Calculated properties

ZrCoBi [F-43m] | r2SCAN | crystallographic density D_x: 10.09 g/cm^3 | energy above the lowest-energy combination of other phases: -94 meV/atom | cohesion energy: 4.65 eV/atom
Mn4Rh3Pd2Cd3 [P4/mmm, no. 123] | r2SCAN | crystallographic density D_x: 9.42 g/cm^3 | energy above the lowest-energy combination of other phases: 30 meV/atom | cohesion energy: 3.76 eV/atom | N(E_F): 0.46 per eV per atom
LiTlSe2 [I-42d, no. 122] | r2SCAN | crystallographic density D_x: 5.60 g/cm^3 | energy above the lowest-energy combination of other phases: -17 meV/atom | cohesion energy: 2.92 eV/atom
Na2LaInPb4 [I4/mmm, no. 139] | r²SCAN+rVV10 | crystallographic density D_x: 8.27 g/cm^3 | energy above the lowest-energy combination of other phases: 41 meV/atom | cohesion energy: 3.07 eV/atom | N(E_F): 0.50 per eV per atom